First-principles data

- Ge1 Na2 Se4 Zn1 (#82): r²SCAN+rVV10 formation energy -0.9 eV per atom
- aluminum rhodium oxide AlRhO3 (#12): DFT-r2SCAN formation energy -2.0 eV per atom
- calcium manganese germanide Ca8MnGe (#129): DFT-r2SCAN formation energy -0.2 eV per atom
- Ag7 Br7 Cl2 O2 Y2 (#139): DFT-r2SCAN formation energy -1.3 eV per atom
- manganese tin oxide MnSnO3 (#62): r²SCAN+U formation energy -2.0 eV per atom
- intermetallic MoRe (#221): DFT-r2SCAN formation energy 0.1 eV per atom
- B1 F4 N1 O1 (#62): r²SCAN+rVV10 formation energy -2.1 eV per atom
- S2 Sc3 Se2 (#12): DFT-r2SCAN formation energy -2.1 eV per atom